DFT results

Task: estimate the r2SCAN+rVV10 result for a surface Mo atom (bonded to H, O and 10 Mo, and to Cl of the adsorbate; 1.1 Å below the adsorbate-free surface's top heavy atom) beside reacted HCl (split into Cl (on Mo) and H (on Mo)) on Mo(110), with half a layer of O in threefold hollows (2×1) (coverage 0.89 per nm²) (remark: other products may be lower).
Answer: bond length Mo-H 2.08 Å, bond length Mo-O 2.08 Å, shortest bond length Mo-Mo 2.68 Å, longest bond length Mo-Mo 3.19 Å and bond length Mo-Cl (to the adsorbate) 2.49 Å